First-principles data

At the r2SCAN level, Ba (Im-3m) (+1.2% uniaxial strain along [111]) shows a basal-plane resistivity due to electron-phonon scattering at 300 K of 25.43 uOhm cm, an e-ph resistivity at 300 K (I ∥ c) of 23.92 uOhm cm, an electron-phonon coupling strength λ of 0.214 and an electron MFP at 300 K of 14.24 nm. Experiment gives unstrained Ba (Im-3m) a resistivity of 35 μΩ cm. Experiment gives unstrained Ba (bcc, Im-3m) a resistivity of 36 μΩ cm (273 K).
At the rev-vdW-DF2 level, AlGaO3 (R3m, no. 160) (+0.5% (0001) biaxial strain) shows a cell parameter a of 3.044 Å, a lattice parameter c of 19.23 Å, a mass density of 4.672 g/cm^3, a nearest-neighbor distance averaged over all atoms of 1.865 Å, a min. Al–1NN distance of 1.905 Å and a largest Al–ligand distance in the first coordination shell of 2.094 Å.